First-principles data

1. the reactant complex of the gas-phase reaction Mo(cyclo[CH2CHCHCHCHCHCH])(CO)2 + Si(CH3)(OSiH3)3 → Mo(cyclo[CH2CHCHCHCHCHCH])(Si(OSiH3)3)(CH3)(CO)2, singlet; second reactant: a molecular model of a methyl; surface modeled: a low-k organosilicate: PBE0-D3(BJ)//ωB97X-D3(BJ) (remark: not checked against measurements) enthalpy at 298 K with respect to the infinitely separated reactants -129.2 kJ mol⁻¹
2. an intermediate of the gas-phase ligand exchange Ir(cod)Cp + AlH3 → IrH(cod) + AlH2Cp, singlet, with both the old and the new bonds; cod: 1,5-cyclooctadiene: ωB97M-V//ωB97X-D3(BJ) (remark: not checked against measurements) enthalpy at 298 K with respect to the infinitely separated reactants -66.1 kJ mol⁻¹
3. the reactant complex of the gas-phase protolysis Ti(OH)Cl3 + H2O → Ti(OH)2Cl2 + HCl, singlet: PW6B95-D3(BJ)//ωB97X-D3(BJ) (remark: not checked against measurements) enthalpy at 298 K with respect to the infinitely separated reactants -32.3 kJ mol⁻¹
4. an intermediate of the gas-phase ligand exchange WBr5 + BCl3 → WBr4Cl + BBrCl2, doublet, with both the old and the new bonds: PBE0-D3(BJ)//ωB97X-D3(BJ) (remark: not checked against measurements; strong spin-orbit coupling is left out) enthalpy at 298 K with respect to the infinitely separated reactants -6.6 kJ mol⁻¹
5. encounter complex for gas-phase conversion of SnH₃(CH₃) and BH₃ into SnH₄ and BH₂CH₃ by ligand exchange, singlet: PBE0-D3(BJ)//ωB97X-D3(BJ) (remark: not checked against measurements) enthalpy at 298 K with respect to the infinitely separated reactants -78.9 kJ mol⁻¹
6. the reactant complex of the gas-phase ligand exchange SiH2I2 + Al(N(CH3)2)3 → SiHI2N(CH3)2 + AlH(N(CH3)2)2, singlet: r2SCAN-D4//ωB97X-D3(BJ) (remark: not checked against measurements) enthalpy at 298 K with respect to the infinitely separated reactants -41.1 kJ mol⁻¹
7. product complex of the gas-phase protolysis RuOF4 + (CH3)3CNH2 → RuO((CH3)3CNH)F3 + HF, singlet: PW6B95-D3(BJ)//ωB97X-D3(BJ) (remark: not checked against measurements) enthalpy at 298 K with respect to the infinitely separated reactants -143.1 kJ mol⁻¹
8. gas-phase VCl₄ + CH₃ abstraction product complex before separation into VCl₃ and CH₃Cl, triplet: PBE0-D3(BJ)//ωB97X-D3(BJ) (remark: not checked against measurements) enthalpy at 298 K with respect to the infinitely separated reactants -150.2 kJ mol⁻¹
9. reactant complex (RC) of the protolysis Ti(CH₃)Cl₃(g) + CH₃OH(g) → Ti(CH₃O)(CH₃)Cl₂(g) + HCl(g), singlet: PW6B95-D3(BJ)//ωB97X-D3(BJ) (remark: not checked against measurements) enthalpy at 298 K with respect to the infinitely separated reactants -42.9 kJ mol⁻¹
10. exit-channel complex of the gas-phase MoO₂I₂ + Al(C₂H₅)₃ → MoO₂(C₂H₅)I + Al(C₂H₅)₂I ligand exchange, singlet: r2SCAN-D4//ωB97X-D3(BJ) (remark: not checked against measurements) enthalpy at 298 K with respect to the infinitely separated reactants -147.5 kJ mol⁻¹